First-principles data

## lithiophilite (LiMnPO$_4$), element: Li
PBEsol with each end's own U, and no V results
mean voltage for removing all the Li, by PBEsol+U: 4.71 V